First-principles data

We ran PBEsol on CaCd$_{4}$Sr$_{5}$ (space group P4/mmm) (-2% biaxial strain in the (001) plane) and found that its average volume per atom is 33.5 Å³/atom.
We ran HSE06 on InO$_{4}$W (space group P$\bar{3}$m1) (-3% biaxial strain in the (10-10) plane) and found that its average volume per atom is 18.2 Å³/atom.
When Al$_{4}$As$_{3}$B$_{2}$N$_{2}$P (space group P1) (at 5 GPa) is calculated with PET-OMAD-S (machine-learned potential), the average volume per atom is 14.2 Å³/atom.
We ran r²SCAN on Fe2CoPd3Ni2 (space group R3m) (at 1.5 GPa) and found that its average volume per atom is 12.7 Å³/atom.
We ran r²SCAN on CoP$_{2}$U (space group P4/nmm) (+2% uniaxial strain along [001]) (remark: doubtful) and found that its average volume per atom is 16.2 Å³/atom.
We ran PET-MAD-S 1.6 (machine-learned potential) on C$_{4}$MoSiW$_{2}$ (space group P3m1) (P3m1 order with 20% unlike pairs) and found that its average volume per atom is 12.0 Å³/atom.
We ran r²SCAN+rVV10 on S$_{2}$V (space group R$\bar{3}$m) (remark: not the ground state; doubtful) and found that its average volume per atom is 18.7 Å³/atom.
We ran PBEsol on GaSb$_{2}$Se (space group C2/m) (started as C2/m) and found that its average volume per atom is 30.1 Å³/atom.